Q: What does GGA-PBEsol give for a sheet of WMoTe3Se (remark: doubtful)?
A: The ionization potential is 5.05 eV.